First-principles data

The initial uptake of Mo(CO)6 with no inhibitor on bare Mo(110) versus methylated amorphous SiO2 (a model of SiOCH), with 2.8 Si-CH3 and 1.4 OH per nm² (precursor at 10 Pa) was studied in transition-state theory on r²SCAN+rVV10 (no better than guessing on published processes) (remark: this method missed its lab check on sticking probabilities; first steps on ideal surfaces, not a film's selectivity; one patch of a glass that a learned potential made; the slab may have a lower form; this approach missed its lab check on selectivity; uptake on Mo(110) may be too high), where its log10[uptake rate on Mo(110) / uptake rate on SiOCH] at 150 °C equals 13.7, its log10[uptake rate on Mo(110) / uptake rate on SiOCH] at 250 °C equals 11.7 and its log10[uptake rate on Mo(110) / uptake rate on SiOCH] at 350 °C equals 10.3.